When SrCaSn6 (space group P-6m2) is calculated with DFT (r2SCAN), the unscreened Drude plasma energy is 5.57 eV, the minimum Drude plasma frequency over polarization directions is 3.91 eV, the lowest-energy plasmon is 12.58 eV, the plasmonic quality factor −ε1/ε2 at 633 nm is 0.62, the solar-weighted absorptance of an optically thick sample is 28 % and the visible transmittance T_vis at a film thickness of 10 nm is 19 %. When the La-Ru-Ga compound La₂Ru₂Ga (space group Cmce) is calculated with DFT (r2SCAN), the unscreened Drude plasma energy is 2.97 eV, the minimum Drude plasma frequency over polarization directions is 2.75 eV, the lowest-energy plasmon is 11.33 eV, the solar-weighted absorptance of an optically thick sample is 44 %, the visible transmittance T_vis at a film thickness of 10 nm is 18 % and the bandwidth of hyperbolic dispersion is 0.00 eV. We ran DFT (r2SCAN) on Y₅PS₄ (space group I4/m) and found that its unscreened Drude plasma energy is 5.94 eV, its minimum Drude plasma frequency over polarization directions is 5.82 eV, its lowest-energy plasmon is 2.50 eV, its width of the transparency window above the plasmon is 0.29 eV, its plasmonic quality factor −ε1/ε2 at 633 nm is 3.1 and its solar-weighted absorptance of an optically thick sample is 31 %. We ran DFT (r2SCAN) on Pd2SbTe2 (space group C2/m) and found that its unscreened Drude plasma energy is 5.71 eV, its minimum Drude plasma frequency over polarization directions is 4.05 eV, its lowest-energy plasmon is 16.71 eV, its plasmonic quality factor −ε1/ε2 at 633 nm is 0.63, its solar-weighted absorptance of an optically thick sample is 31 % and its visible transmittance T_vis at a film thickness of 10 nm is 23 %. When lanthanum nickel gallium germanide (La₂Ni₄GaGe₃) (space group P4̄m2) is calculated with DFT (r2SCAN), the unscreened Drude plasma energy is 4.04 eV, the minimum Drude plasma frequency over polarization directions is 3.01 eV, the lowest-energy plasmon is 14.67 eV, the plasmonic quality factor −ε1/ε2 at 633 nm is 0.22, the solar-weighted absorptance of an optically thick sample is 43 % and the visible transmittance T_vis at a film thickness of 10 nm is 36 %. We ran DFT (r2SCAN) on strontium platinum zinc germanide (Sr₂Pt₃ZnGe₄) (space group P4̄m2) and found that its unscreened Drude plasma energy is 4.93 eV, its minimum Drude plasma frequency over polarization directions is 3.69 eV, its lowest-energy plasmon is 13.76 eV, its plasmonic quality factor −ε1/ε2 at 633 nm is 0.44, its solar-weighted absorptance of an optically thick sample is 38 % and its visible transmittance T_vis at a film thickness of 10 nm is 36 %. We ran DFT (r2SCAN) on the Sr-Cu-In compound SrCu₂In (space group R3̄m) and found that its unscreened Drude plasma energy is 5.71 eV, its minimum Drude plasma frequency over polarization directions is 2.73 eV, its lowest-energy plasmon is 10.75 eV, its plasmonic quality factor −ε1/ε2 at 633 nm is 1.2, its solar-weighted absorptance of an optically thick sample is 35 % and its visible transmittance T_vis at a film thickness of 10 nm is 51 %. When Sr2Ag2In (space group C2/c) is calculated with DFT (r2SCAN), the unscreened Drude plasma energy is 2.94 eV, the minimum Drude plasma frequency over polarization directions is 2.62 eV, the lowest-energy plasmon is 8.70 eV, the plasmonic quality factor −ε1/ε2 at 633 nm is 0.81, the solar-weighted absorptance of an optically thick sample is 34 % and the visible transmittance T_vis at a film thickness of 10 nm is 37 %. We ran DFT (r2SCAN) on the Y-Sc-Ni-Ga compound YScNi₂Ga₂ (space group P3̄m1) and found that its unscreened Drude plasma energy is 4.45 eV, its lowest-energy plasmon is 14.02 eV, its plasmonic quality factor −ε1/ε2 at 633 nm is 0.51, its solar-weighted absorptance of an optically thick sample is 41 %, its visible transmittance T_vis at a film thickness of 10 nm is 38 % and its bandwidth of hyperbolic dispersion is 0.00 eV. We ran r²SCAN+rVV10 on Y₈Ge₃AsTe₃ (space group R3̄m) and found that its unscreened Drude plasma energy is 2.14 eV, its minimum Drude plasma frequency over polarization directions is 1.93 eV, its lowest-energy plasmon is 15.14 eV, its solar-weighted absorptance of an optically thick sample is 62 %, its visible transmittance T_vis at a film thickness of 10 nm is 42 % and its bandwidth of hyperbolic dispersion is 0.00 eV. When the Ba-Zn-Ga compound BaZn₂Ga₂ (space group I4/mmm) is calculated with DFT (r2SCAN), the unscreened Drude plasma energy is 5.42 eV, the lowest-energy plasmon is 11.49 eV, the solar-weighted absorptance of an optically thick sample is 41 %, the visible transmittance T_vis at a film thickness of 10 nm is 22 %, the bandwidth of hyperbolic dispersion is 0.00 eV and the average interband contribution to Im(ε) in the 800–2500 nm range is 20. When the Pt-Zn-Ga compound PtZnGa (space group P4₂/mmc) is calculated with DFT (r2SCAN), the unscreened Drude plasma energy is 7.38 eV, the lowest-energy plasmon is 14.77 eV, the plasmonic quality factor −ε1/ε2 at 633 nm is 1.6, the solar-weighted absorptance of an optically thick sample is 22 %, the visible transmittance T_vis at a film thickness of 10 nm is 33 % and the bandwidth of hyperbolic dispersion is 0.00 eV. When LaIrGe2 (space group Immm) is calculated with DFT (r2SCAN), the unscreened Drude plasma energy is 2.88 eV, the minimum Drude plasma frequency over polarization directions is 1.99 eV, the lowest-energy plasmon is 15.40 eV, the solar-weighted absorptance of an optically thick sample is 51 %, the visible transmittance T_vis at a film thickness of 10 nm is 29 % and the bandwidth of hyperbolic dispersion is 0.00 eV. When CaIrGaAl (space group C2/m) is calculated with DFT (r2SCAN), the unscreened Drude plasma energy is 4.58 eV, the minimum Drude plasma frequency over polarization directions is 2.44 eV, the lowest-energy plasmon is 14.78 eV, the plasmonic quality factor −ε1/ε2 at 633 nm is 0.68, the solar-weighted absorptance of an optically thick sample is 41 % and the visible transmittance T_vis at a film thickness of 10 nm is 42 %. We ran DFT (r2SCAN) on lanthanum yttrium copper germanide (LaY₂Cu₄Ge₄) (space group Immm) and found that its unscreened Drude plasma energy is 3.02 eV, its minimum Drude plasma frequency over polarization directions is 2.54 eV, its lowest-energy plasmon is 14.98 eV, its solar-weighted absorptance of an optically thick sample is 52 %, its visible transmittance T_vis at a film thickness of 10 nm is 24 % and its bandwidth of hyperbolic dispersion is 0.00 eV. When the Ba-Ca-Mg-In compound BaCaMgIn (space group F4̄3m) is calculated with DFT (r2SCAN), the unscreened Drude plasma energy is 3.77 eV, the lowest-energy plasmon is 9.40 eV, the plasmonic quality factor −ε1/ε2 at 633 nm is 0.28, the solar-weighted absorptance of an optically thick sample is 40 %, the visible transmittance T_vis at a film thickness of 10 nm is 27 % and the average interband contribution to Im(ε) in the 800–2500 nm range is 26.